First-principles data

Task: estimate the r2SCAN meta-GGA result for an isolated Cu impurity in hexagonal TiC (space group P6₃/mmc, #194).
Answer: dilute heat of solution of Cu 2.23 eV, enthalpy of dissolution per Cu atom at saturation 2.23 eV, lattice volume change per dissolved copper atom 8.7 Å3 and change in heat of solution ΔH_sol on going from the elemental reference to saturation 0.00 eV

Task: estimate the r2SCAN meta-GGA result for an isolated Cu impurity in orthorhombic TiTaNbC₃ (space group Imm2, #44).
Answer: dilute heat of solution of Cu 2.96 eV, enthalpy of dissolution per Cu atom at saturation 2.96 eV, lattice volume change per dissolved copper atom 8.5 Å3 and change in heat of solution ΔH_sol on going from the elemental reference to saturation 0.00 eV